Relaxed structures from a DFT study of CH3O adsorbed on Ru(0001) precovered with 1.3 dmpd per nm²

They can include metastable forms and reference structures, such as a clean host or a free molecule. Learned potentials proposed many of the starting structures, and made any amorphous part.

A slab (C15H25ORu100), relaxed in rev-vdW-DF2 with the first 50 atoms held:
141
Lattice="13.5531 0 0 -6.7765 11.7373 0 0 0 25" pbc="T T F"
Ru 0 1.565 6
Ru 2.711 1.565 6
Ru 5.421 1.565 6
Ru 8.132 1.565 6
Ru 10.842 1.565 6
Ru -1.355 3.912 6
Ru 1.355 3.912 6
Ru 4.066 3.912 6
Ru 6.777 3.912 6
Ru 9.487 3.912 6
Ru -2.711 6.26 6
Ru 0 6.26 6
Ru 2.711 6.26 6
Ru 5.421 6.26 6
Ru 8.132 6.26 6
Ru -4.066 8.607 6
Ru -1.355 8.607 6
Ru 1.355 8.607 6
Ru 4.066 8.607 6
Ru 6.776 8.607 6
Ru -5.421 10.955 6
Ru -2.711 10.955 6
Ru 0 10.955 6
Ru 2.711 10.955 6
Ru 5.421 10.955 6
Ru 1.355 0.782 8.138
Ru 4.066 0.782 8.138
Ru 6.777 0.782 8.138
Ru 9.487 0.782 8.138
Ru 12.198 0.782 8.138
Ru 0 3.13 8.138
Ru 2.711 3.13 8.138
Ru 5.421 3.13 8.138
Ru 8.132 3.13 8.138
Ru 10.843 3.13 8.138
Ru -1.355 5.477 8.138
Ru 1.355 5.477 8.138
Ru 4.066 5.477 8.138
Ru 6.777 5.477 8.138
Ru 9.487 5.477 8.138
Ru -2.711 7.825 8.138
Ru 0 7.825 8.138
Ru 2.711 7.825 8.138
Ru 5.421 7.825 8.138
Ru 8.132 7.825 8.138
Ru -4.066 10.172 8.138
Ru -1.355 10.172 8.138
Ru 1.355 10.172 8.138
Ru 4.066 10.172 8.138
Ru 6.777 10.172 8.138
Ru 1.361 3.912 10.227
Ru 5.426 10.969 10.231
Ru -0.005 1.573 10.304
Ru 2.71 1.579 10.265
Ru 5.426 1.565 10.276
Ru 8.131 1.564 10.278
Ru 10.842 1.561 10.276
Ru -1.345 3.914 10.267
Ru 4.066 3.899 10.279
Ru 6.775 3.912 10.275
Ru 9.489 3.913 10.282
Ru -2.708 6.264 10.251
Ru -0.011 6.252 10.277
Ru 2.714 6.272 10.289
Ru 5.427 6.252 10.251
Ru 8.119 6.255 10.283
Ru -4.068 8.604 10.284
Ru -1.363 8.605 10.277
Ru 1.351 8.604 10.276
Ru 4.062 8.615 10.263
Ru 6.768 8.601 10.279
Ru -2.705 10.949 10.257
Ru -5.416 10.95 10.269
Ru -0.004 10.96 10.279
Ru 2.71 10.953 10.268
Ru 1.388 0.761 12.329
Ru 4.057 0.767 12.348
Ru 6.786 0.784 12.336
Ru 9.456 0.8 12.331
Ru 12.171 0.781 12.339
Ru 2.736 3.149 12.343
Ru 5.413 3.085 12.327
Ru 8.132 3.126 12.335
Ru 10.814 3.091 12.346
Ru 1.368 5.49 12.337
Ru 2.664 7.829 12.346
Ru 0.03 7.854 12.333
Ru 8.138 7.858 12.32
Ru -1.317 10.148 12.331
Ru -4.061 10.178 12.349
Ru 1.321 10.183 12.328
Ru 6.778 10.158 12.338
Ru -0.002 3.107 12.428
Ru 4.07 5.445 12.357
Ru 6.806 5.44 12.365
Ru 9.448 5.479 12.362
Ru -2.715 7.861 12.366
Ru 4.043 10.191 12.418
Ru -1.371 5.512 12.472
Ru 5.443 7.788 12.464
O -4.032 11.714 13.891
C 1.13 3.966 14.128
C -2.75 6.247 14.098
C 5.37 6.223 14.096
C 5.352 10.711 14.126
H 1.269 5.09 14.274
H 4.374 5.694 14.323
H 9.857 5.651 14.345
H 6.389 10.245 14.264
C -1.374 4.223 14.376
C 4.285 8.431 14.354
C -0.16 3.416 14.547
H 11.237 3.635 14.519
H 6.195 5.569 14.481
H -2.9 7.302 14.455
H 3.297 7.917 14.491
C 4.211 9.887 14.528
H 2.018 3.456 14.56
C -1.498 5.651 14.585
C 5.456 7.606 14.582
H 5.368 11.726 14.566
H -0.543 7.493 15.194
H 7.529 7.573 15.2
H 0.561 1.525 15.325
H 2.199 9.952 15.315
H 3.024 11.527 15.293
C -3.897 11.623 15.304
H 12.361 1.806 15.541
C -0.202 2.287 15.543
C -0.655 6.453 15.544
C 3.172 10.45 15.464
H -2.988 11.05 15.548
C 6.553 7.941 15.561
H 2.962 0.898 15.735
H 0.345 6.032 15.697
H -4.778 11.11 15.727
H 6.641 9.015 15.759
H -1.158 6.478 16.528
H 6.338 7.444 16.525
H 3.477 10.298 16.517
H -0.027 2.674 16.565

A slab (C15H25ORu100), relaxed in rev-vdW-DF2 with the first 50 atoms held:
141
Lattice="13.5531 0 0 -6.7765 11.7373 0 0 0 25" pbc="T T F"
Ru 0 1.565 6
Ru 2.711 1.565 6
Ru 5.421 1.565 6
Ru 8.132 1.565 6
Ru 10.842 1.565 6
Ru -1.355 3.912 6
Ru 1.355 3.912 6
Ru 4.066 3.912 6
Ru 6.777 3.912 6
Ru 9.487 3.912 6
Ru -2.711 6.26 6
Ru 0 6.26 6
Ru 2.711 6.26 6
Ru 5.421 6.26 6
Ru 8.132 6.26 6
Ru -4.066 8.607 6
Ru -1.355 8.607 6
Ru 1.355 8.607 6
Ru 4.066 8.607 6
Ru 6.776 8.607 6
Ru -5.421 10.955 6
Ru -2.711 10.955 6
Ru 0 10.955 6
Ru 2.711 10.955 6
Ru 5.421 10.955 6
Ru 1.355 0.782 8.138
Ru 4.066 0.782 8.138
Ru 6.777 0.782 8.138
Ru 9.487 0.782 8.138
Ru 12.198 0.782 8.138
Ru 0 3.13 8.138
Ru 2.711 3.13 8.138
Ru 5.421 3.13 8.138
Ru 8.132 3.13 8.138
Ru 10.843 3.13 8.138
Ru -1.355 5.477 8.138
Ru 1.355 5.477 8.138
Ru 4.066 5.477 8.138
Ru 6.777 5.477 8.138
Ru 9.487 5.477 8.138
Ru -2.711 7.825 8.138
Ru 0 7.825 8.138
Ru 2.711 7.825 8.138
Ru 5.421 7.825 8.138
Ru 8.132 7.825 8.138
Ru -4.066 10.172 8.138
Ru -1.355 10.172 8.138
Ru 1.355 10.172 8.138
Ru 4.066 10.172 8.138
Ru 6.777 10.172 8.138
Ru 4.07 3.92 10.23
Ru -2.704 10.951 10.25
Ru -0.009 1.565 10.267
Ru 2.714 1.575 10.266
Ru 5.41 1.558 10.274
Ru 8.127 1.56 10.277
Ru 10.844 1.56 10.268
Ru -1.363 3.917 10.279
Ru 1.358 3.904 10.272
Ru 6.788 3.916 10.277
Ru 9.483 3.914 10.266
Ru -2.703 6.253 10.252
Ru -0.004 6.261 10.29
Ru 2.715 6.255 10.276
Ru 5.418 6.259 10.29
Ru 8.127 6.264 10.279
Ru -4.068 8.608 10.275
Ru -1.346 8.607 10.277
Ru 1.358 8.607 10.277
Ru 4.059 8.605 10.263
Ru 6.776 8.604 10.262
Ru -0.006 10.944 10.279
Ru -5.419 10.955 10.295
Ru 2.71 10.95 10.291
Ru 5.419 10.956 10.269
Ru 9.475 0.747 12.346
Ru 1.302 0.797 12.342
Ru 6.795 0.765 12.323
Ru 12.241 0.8 12.329
Ru -0.002 3.118 12.324
Ru 5.449 3.133 12.339
Ru 8.102 3.091 12.346
Ru -1.304 5.475 12.35
Ru 1.326 5.484 12.33
Ru 6.751 5.489 12.323
Ru -2.708 7.813 12.342
Ru 0.021 7.826 12.342
Ru 2.673 7.801 12.335
Ru 1.354 10.171 12.338
Ru 2.694 3.146 12.428
Ru 10.847 3.09 12.423
Ru 4.057 5.502 12.358
Ru 9.438 5.493 12.436
Ru 5.412 7.823 12.353
Ru 8.161 7.837 12.354
Ru -1.319 10.135 12.364
Ru -4.08 10.168 12.353
Ru 4.082 10.156 12.36
Ru 6.76 10.162 12.351
Ru 4.099 0.75 12.477
O 5.411 9.375 13.882
C 9.517 2.517 14.149
C 4.04 3.713 14.111
C -4.009 7.035 14.127
C -2.735 10.945 14.102
H 8.48 2.968 14.289
H 5.087 3.266 14.253
H -3.734 10.437 14.341
C 2.998 1.422 14.386
C 10.591 4.797 14.369
H -3 7.514 14.359
H 2.014 0.913 14.54
C 2.923 2.878 14.549
C 10.65 3.346 14.547
H 4.049 4.737 14.547
H -1.978 5.307 14.525
H 8.741 7.691 14.541
H -1.903 10.277 14.456
C 4.166 0.588 14.588
H 9.507 1.5 14.592
C 9.421 5.631 14.557
H 7.335 5.696 15.132
H 6.245 0.479 15.169
H 11.904 1.734 15.268
H 1.687 4.485 15.316
C 5.37 9.38 15.305
H -0.944 3.366 15.425
C 5.296 0.911 15.532
H 0.99 2.85 15.483
C 11.677 2.789 15.494
C 1.922 3.43 15.527
C 8.297 5.306 15.51
H 4.451 8.877 15.646
H 5.439 1.988 15.679
H 8.183 4.233 15.7
H 6.252 8.848 15.697
H 5.378 10.422 15.666
H 5.078 0.467 16.521
H 11.311 2.855 16.537
H 8.501 5.793 16.483
H 2.315 3.357 16.559

A slab (C15H25ORu100), relaxed in rev-vdW-DF2 with the first 50 atoms held:
141
Lattice="13.5531 0 0 -6.7765 11.7373 0 0 0 25" pbc="T T F"
Ru 0 1.565 6
Ru 2.711 1.565 6
Ru 5.421 1.565 6
Ru 8.132 1.565 6
Ru 10.842 1.565 6
Ru -1.355 3.912 6
Ru 1.355 3.912 6
Ru 4.066 3.912 6
Ru 6.777 3.912 6
Ru 9.487 3.912 6
Ru -2.711 6.26 6
Ru 0 6.26 6
Ru 2.711 6.26 6
Ru 5.421 6.26 6
Ru 8.132 6.26 6
Ru -4.066 8.607 6
Ru -1.355 8.607 6
Ru 1.355 8.607 6
Ru 4.066 8.607 6
Ru 6.776 8.607 6
Ru -5.421 10.955 6
Ru -2.711 10.955 6
Ru 0 10.955 6
Ru 2.711 10.955 6
Ru 5.421 10.955 6
Ru 1.355 0.782 8.138
Ru 4.066 0.782 8.138
Ru 6.777 0.782 8.138
Ru 9.487 0.782 8.138
Ru 12.198 0.782 8.138
Ru 0 3.13 8.138
Ru 2.711 3.13 8.138
Ru 5.421 3.13 8.138
Ru 8.132 3.13 8.138
Ru 10.843 3.13 8.138
Ru -1.355 5.477 8.138
Ru 1.355 5.477 8.138
Ru 4.066 5.477 8.138
Ru 6.777 5.477 8.138
Ru 9.487 5.477 8.138
Ru -2.711 7.825 8.138
Ru 0 7.825 8.138
Ru 2.711 7.825 8.138
Ru 5.421 7.825 8.138
Ru 8.132 7.825 8.138
Ru -4.066 10.172 8.138
Ru -1.355 10.172 8.138
Ru 1.355 10.172 8.138
Ru 4.066 10.172 8.138
Ru 6.777 10.172 8.138
Ru 1.366 3.912 10.233
Ru 6.779 3.915 10.221
Ru -2.71 6.265 10.248
Ru 6.776 8.611 10.233
Ru 0.004 10.955 10.249
Ru -0.002 1.572 10.269
Ru 2.706 1.566 10.275
Ru 5.425 1.573 10.265
Ru 8.12 1.557 10.28
Ru 10.838 1.561 10.278
Ru -1.347 3.907 10.264
Ru 4.069 3.906 10.281
Ru 9.498 3.912 10.29
Ru -0.009 6.251 10.282
Ru 2.71 6.266 10.279
Ru 5.417 6.256 10.28
Ru 8.125 6.265 10.287
Ru -4.069 8.601 10.279
Ru -1.363 8.602 10.283
Ru 1.354 8.605 10.28
Ru 4.063 8.6 10.277
Ru -5.431 10.956 10.28
Ru -2.706 10.959 10.281
Ru 2.701 10.953 10.277
Ru 5.429 10.957 10.287
Ru 1.355 0.742 12.33
Ru 4.013 0.783 12.345
Ru 9.536 0.791 12.334
Ru 12.193 0.75 12.332
Ru 2.702 3.111 12.332
Ru 8.155 3.129 12.338
Ru 10.824 3.088 12.345
Ru 1.375 5.49 12.349
Ru 4.062 5.51 12.324
Ru 6.769 5.453 12.334
Ru 0.035 7.812 12.32
Ru 2.711 7.822 12.336
Ru 8.092 7.842 12.337
Ru -4.027 10.19 12.323
Ru 4.027 10.194 12.322
Ru 0.011 3.103 12.421
Ru 5.398 3.15 12.433
Ru 9.461 5.498 12.351
Ru 5.401 7.816 12.364
Ru -2.727 7.864 12.363
Ru -1.376 10.134 12.366
Ru 1.39 10.14 12.369
Ru 6.775 10.189 12.373
Ru 6.8 0.748 12.47
Ru -1.375 5.508 12.467
O 6.749 8.626 13.843
C 6.73 3.687 14.121
C -2.77 6.241 14.088
C -0.028 10.933 14.094
C 1.091 3.957 14.154
H 7.77 3.233 14.265
H 1.218 5.08 14.293
H 9.822 5.647 14.312
H -1.016 10.411 14.345
C 5.686 1.4 14.379
C -1.416 4.191 14.354
H 0.813 10.275 14.449
H 4.705 0.882 14.526
C 5.602 2.856 14.547
C -0.201 3.387 14.533
H 11.192 3.6 14.486
H -2.921 7.286 14.469
C 6.86 0.577 14.584
H 1.968 3.45 14.593
H 6.743 4.711 14.555
C -1.536 5.619 14.584
H 8.938 0.491 15.177
H -0.538 7.431 15.211
H 0.6 1.522 15.285
H 12.376 1.611 15.286
H 4.354 4.453 15.321
C 6.738 8.652 15.272
C 7.98 0.902 15.539
C -0.256 2.195 15.454
H 3.69 2.805 15.544
C 4.613 3.405 15.543
C -0.7 6.399 15.566
H 6.731 7.617 15.649
H 5.835 9.182 15.614
H 7.64 9.177 15.627
H 8.108 1.978 15.705
H 0.279 5.946 15.759
H 7.76 0.44 16.519
H -0.245 2.522 16.512
H -1.237 6.452 16.531
H 5.036 3.36 16.565

A slab (C15H25ORu100), relaxed in rev-vdW-DF2 with the first 50 atoms held:
141
Lattice="13.5531 0 0 -6.7765 11.7373 0 0 0 25" pbc="T T F"
Ru 0 1.565 6
Ru 2.711 1.565 6
Ru 5.421 1.565 6
Ru 8.132 1.565 6
Ru 10.842 1.565 6
Ru -1.355 3.912 6
Ru 1.355 3.912 6
Ru 4.066 3.912 6
Ru 6.777 3.912 6
Ru 9.487 3.912 6
Ru -2.711 6.26 6
Ru 0 6.26 6
Ru 2.711 6.26 6
Ru 5.421 6.26 6
Ru 8.132 6.26 6
Ru -4.066 8.607 6
Ru -1.355 8.607 6
Ru 1.355 8.607 6
Ru 4.066 8.607 6
Ru 6.776 8.607 6
Ru -5.421 10.955 6
Ru -2.711 10.955 6
Ru 0 10.955 6
Ru 2.711 10.955 6
Ru 5.421 10.955 6
Ru 1.355 0.782 8.138
Ru 4.066 0.782 8.138
Ru 6.777 0.782 8.138
Ru 9.487 0.782 8.138
Ru 12.198 0.782 8.138
Ru 0 3.13 8.138
Ru 2.711 3.13 8.138
Ru 5.421 3.13 8.138
Ru 8.132 3.13 8.138
Ru 10.843 3.13 8.138
Ru -1.355 5.477 8.138
Ru 1.355 5.477 8.138
Ru 4.066 5.477 8.138
Ru 6.777 5.477 8.138
Ru 9.487 5.477 8.138
Ru -2.711 7.825 8.138
Ru 0 7.825 8.138
Ru 2.711 7.825 8.138
Ru 5.421 7.825 8.138
Ru 8.132 7.825 8.138
Ru -4.066 10.172 8.138
Ru -1.355 10.172 8.138
Ru 1.355 10.172 8.138
Ru 4.066 10.172 8.138
Ru 6.777 10.172 8.138
Ru 1.362 3.914 10.233
Ru -2.709 6.266 10.248
Ru -0.007 1.572 10.297
Ru 2.708 1.574 10.264
Ru 5.424 1.568 10.282
Ru 8.129 1.565 10.28
Ru 10.837 1.557 10.271
Ru -1.345 3.912 10.266
Ru 4.069 3.908 10.282
Ru 6.772 3.911 10.276
Ru 9.485 3.913 10.281
Ru -0.009 6.253 10.272
Ru 2.717 6.266 10.274
Ru 5.423 6.257 10.276
Ru 8.126 6.26 10.274
Ru -4.06 8.609 10.29
Ru -1.368 8.605 10.275
Ru 1.346 8.605 10.274
Ru 4.063 8.6 10.265
Ru 6.774 8.615 10.253
Ru -5.427 10.947 10.284
Ru -2.706 10.952 10.263
Ru -0.007 10.963 10.283
Ru 2.706 10.959 10.269
Ru 5.419 10.951 10.278
Ru 1.351 0.747 12.344
Ru 4.057 0.769 12.349
Ru 6.775 0.792 12.34
Ru 9.481 0.823 12.337
Ru 12.185 0.78 12.328
Ru 5.406 3.131 12.336
Ru 8.126 3.123 12.336
Ru 10.816 3.087 12.344
Ru 2.738 3.151 12.349
Ru 4.064 5.447 12.324
Ru 1.373 5.493 12.341
Ru -0.007 7.846 12.323
Ru 2.664 7.813 12.343
Ru 8.122 7.824 12.338
Ru -1.319 10.147 12.332
Ru 1.314 10.186 12.349
Ru 6.757 10.194 12.349
Ru -0.004 3.115 12.427
Ru 6.798 5.449 12.36
Ru 9.472 5.461 12.351
Ru 5.419 7.769 12.447
Ru -2.717 7.866 12.364
Ru -4.046 10.194 12.353
Ru 4.032 10.191 12.411
Ru -1.37 5.518 12.471
O -4.025 11.723 13.895
C 1.148 3.974 14.124
C -2.752 6.244 14.102
C 6.796 7.103 14.131
C 2.876 9.337 14.143
H 1.296 5.098 14.273
H 9.864 5.631 14.339
H 7.723 7.732 14.35
H 2.753 8.214 14.286
C -1.358 4.23 14.378
C 5.39 9.133 14.353
C -0.141 3.43 14.548
H 11.258 3.636 14.527
H 6.956 6.076 14.534
H -2.914 7.294 14.464
H 6.325 9.735 14.509
C 4.161 9.909 14.534
H 2.035 3.459 14.555
C -1.492 5.659 14.582
C 5.53 7.706 14.568
H 1.992 9.837 14.589
H 4.556 5.874 15.181
H -0.546 7.509 15.175
H 10.162 0.059 15.265
H 0.573 1.531 15.309
C -3.889 11.63 15.308
H 5.155 11.602 15.401
H 12.376 1.811 15.5
C -0.19 2.291 15.53
C -0.649 6.469 15.533
C 4.689 6.911 15.537
C 4.192 11.078 15.48
H -2.976 11.063 15.552
H 2.964 0.905 15.739
H 0.354 6.054 15.68
H 3.698 7.346 15.712
H -4.768 11.113 15.73
H -1.145 6.498 16.521
H 5.209 6.869 16.512
H 4.08 10.728 16.524
H -0.029 2.666 16.559
